Simulation summary

Crystal; Symmetry; System; Theory; Remark; Net spin on the atom (in its Voronoi cell) [electrons]
diamond cubic silicon; Fd-3m; interstitial Si, charge -1, spin 1/2, about C2v symmetry, nucleus: Si with 4 Si at 2.35 to 2.36 Å, 5.99 Å from the atom with the most spin, mean of 4 alike; PBEsol on HSE06 geometries; "probably depends on the cell's size; sensitive to the k-mesh"; 0.002
α-quartz silica; P3221; C–Cu complex (C_Si–Cu_i), charge +2, spin 1/2, about C1 symmetry, nucleus: Si with 4 O at 1.59 to 1.68 Å and 1 Cu at 2.61 Å, 2.61 Å from the atom with the most spin; r²SCAN on HSE06 geometries; -; -0.001
zircon-type hafnium silicate; -; N–vacancy complex (N_O–V_O), charge +2, spin 1/2, about Cs symmetry, nucleus: Si with 3 O at 1.63 Å and 1 N at 1.77 Å, 1.77 Å from the atom with the most spin; r²SCAN on HSE06 geometries; -; 0.009
monoclinic hafnium oxide; P21/c; C–C complex (C_O–C_O), charge -1, spin 1/2, on the O site with 4 Hf at a mean 2.20 Å and the O site with 3 Hf at a mean 2.08 Å, about C1 symmetry, nucleus: Hf with 6 O at 2.10 to 2.20 Å and 1 C at 2.35 Å, 2.93 Å from the atom with the most spin; DD-PBE0 on HSE06 geometries; -; 0.060
4H-silicon carbide; -; vacancy–vacancy complex (V_C–V_Si), 4H polytype, charge -1, spin 1/2, on the quasi-cubic site of C and the quasi-cubic site of Si, about Cs symmetry, nucleus: Si with 4 C at 1.78 to 1.91 Å, 3.69 Å from the atom with the most spin, mean of 2 alike; r²SCAN on HSE06 geometries; -; -0.001
zincblende gallium phosphide; F-43m; P vacancy, charge +2, spin 1/2, about C3v symmetry, nucleus: P with 4 Ga at 2.35 to 2.37 Å, 5.77 Å from the atom with the most spin, mean of 6 alike; DD-PBE0 on HSE06 geometries; this charge is never the stable one; 0.004
monoclinic zirconia; P21/c; Cl-on-O substitution, charge 0, spin 1/2, on the O site with 3 Zr at a mean 2.09 Å, about C1 symmetry, nucleus: Zr with 7 O at 2.06 to 2.30 Å, 5.58 Å from the atom with the most spin; PBEsol on HSE06 geometries; -; 0.008
rutile tin dioxide; P42/mnm; Al-on-Sn substitution, charge +1, spin 1, about C1 symmetry, nucleus: Sn with 6 O at 2.02 to 2.24 Å, 2.24 Å from the atom with the most spin; DD-PBE0 on HSE06 geometries; -; -0.006